compound & space group & case & functional & remark & result \\
\hline
Pb3Zn2S2Te3 & Cm & neutral Pb-on-Te antisite (site 3 of 3), 30-atom cell & HSE & - & mean outward displacement of first-shell atoms from the defect site 0.052 angstrom; largest displacement of a host atom 0.663 angstrom \\
potassium chromium hydride K3CrH6 & Fm-3m & neutral K-site vacancy (6-fold site), 40-atom simulation cell & r²SCAN & - & mean outward displacement of first-shell atoms from the defect site 0.009 angstrom; largest displacement of a host atom 0.618 angstrom \\
MgTi5 intermetallic & P-6m2 & neutral antisite Ti on the Mg sublattice, 24-atom simulation cell & r²SCAN & doubtful: the cell, or its vacuum, may be too small for this result & mean outward displacement of first-shell atoms from the defect site -0.045 angstrom \\
MoPd3 intermetallic & I4/mmm & neutral antisite Mo on the Pd sublattice (site 2 of 2), 36-atom simulation cell & r²SCAN & - & mean outward displacement of first-shell atoms from the defect site -0.015 angstrom; largest displacement of a host atom 0.078 angstrom \\
zirconium tantalum antimonide Zr5TaSb2 & C2/c & neutral Ta-site vacancy, 32-atom simulation cell & r²SCAN & - & mean outward displacement of first-shell atoms from the defect site -0.005 angstrom; largest displacement of a host atom 0.178 angstrom \\
Zr2S3 & P-31c & neutral S vacancy, 40-atom cell & r²SCAN & - & mean outward displacement of first-shell atoms from the defect site -0.022 angstrom; largest displacement of a host atom 0.191 angstrom \\
TaVFe4 & F-43m & neutral Ta-on-V antisite, 24-atom cell & r²SCAN & - & mean outward displacement of first-shell atoms from the defect site 0.018 angstrom; largest displacement of a host atom 0.076 angstrom \\
InGa3TeSe3 & P3m1 & neutral In-on-Te antisite, 32-atom cell & r2SCAN+D3(BJ) & - & mean outward displacement of first-shell atoms from the defect site -0.110 angstrom; largest displacement of a host atom 0.112 angstrom \\
Pd12In3Sn intermetallic & P4/mmm & neutral Pd-site vacancy (site 5 of 5), 32-atom simulation cell & r²SCAN & - & mean outward displacement of first-shell atoms from the defect site -0.039 angstrom; largest displacement of a host atom 0.143 angstrom \\
dicesium carbonate & P21/c & neutral O-site vacancy (site 2 of 3), 24-atom simulation cell & GGA-PBEsol & - & mean outward displacement of first-shell atoms from the defect site -0.155 angstrom; largest displacement of a host atom 0.275 angstrom \\
Al6As5Sb & C222 & neutral As-site vacancy (site 2 of 3), 24-atom simulation cell & r²SCAN & - & mean outward displacement of first-shell atoms from the defect site -0.167 angstrom; largest displacement of a host atom 0.523 angstrom \\
BaTa5O8 & P4/m & neutral Ta vacancy (4-fold site), 28-atom cell & r²SCAN & - & mean outward displacement of first-shell atoms from the defect site -0.013 angstrom; largest displacement of a host atom 0.087 angstrom \\
tantalum niobium vanadium carbide Ta4NbV3C8 & Pmm2 & neutral Ta-site vacancy (site 2 of 3), 32-atom simulation cell & r²SCAN & - & mean outward displacement of first-shell atoms from the defect site 0.023 angstrom; largest displacement of a host atom 0.163 angstrom \\
strontium calcium silicide Sr5Ca3Si4 & Pm & neutral Si-site vacancy (site 1 of 4), 24-atom simulation cell & r²SCAN & - & mean outward displacement of first-shell atoms from the defect site 0.049 angstrom; largest displacement of a host atom 0.196 angstrom \\
Sr3Cu2Fe2As4 & P-3m1 & neutral Fe-on-Cu antisite, 33-atom cell & r²SCAN & - & mean outward displacement of first-shell atoms from the defect site -0.001 angstrom; largest displacement of a host atom 0.075 angstrom \\
Pd9AgZn2 & P4/mmm & neutral Ag-on-Pd antisite (site 2 of 4), 48-atom cell & r²SCAN & - & mean outward displacement of first-shell atoms from the defect site 0.020 angstrom; largest displacement of a host atom 0.048 angstrom \\
Nb5SnGe2 & Fmmm & neutral Ge vacancy (site 1 of 2), 32-atom cell & r²SCAN & - & mean outward displacement of first-shell atoms from the defect site -0.068 angstrom; largest displacement of a host atom 0.137 angstrom \\
InAl3AsSb3 & Amm2 & neutral antisite Al on the In sublattice, 32-atom simulation cell & r²SCAN & - & mean outward displacement of first-shell atoms from the defect site -0.129 angstrom; largest displacement of a host atom 0.134 angstrom \\
strontium magnesium gold germanide Sr2MgAu4Ge3 & P-4m2 & neutral antisite Mg on the Au sublattice (site 3 of 3), 30-atom simulation cell & r²SCAN & - & mean outward displacement of first-shell atoms from the defect site 0.117 angstrom; largest displacement of a host atom 0.229 angstrom \\
SrCa2LaIr intermetallic & P4/mmm & neutral antisite Ca on the Sr sublattice, 30-atom simulation cell & r²SCAN & - & mean outward displacement of first-shell atoms from the defect site -0.043 angstrom; largest displacement of a host atom 0.050 angstrom \\
Al4Sb3P & P-43m & neutral antisite P on the Al sublattice, 32-atom simulation cell & GGA-PBEsol & - & mean outward displacement of first-shell atoms from the defect site 0.055 angstrom; largest displacement of a host atom 0.226 angstrom \\
La2PtAu3Al4 intermetallic & P-4m2 & neutral antisite Au on the La sublattice, 30-atom simulation cell & r²SCAN & - & mean outward displacement of first-shell atoms from the defect site -0.005 angstrom; largest displacement of a host atom 0.140 angstrom \\
Ir2Cu3Al5 intermetallic & C2/m & neutral antisite Al on the Ir sublattice, 30-atom simulation cell & r²SCAN & - & mean outward displacement of first-shell atoms from the defect site 0.028 angstrom; largest displacement of a host atom 0.186 angstrom \\
indium orthovanadate & Pnc2 & neutral vanadium-site vacancy, 24-atom simulation cell & GGA-PBEsol & - & mean outward displacement of first-shell atoms from the defect site 0.218 angstrom; largest displacement of a host atom 0.366 angstrom \\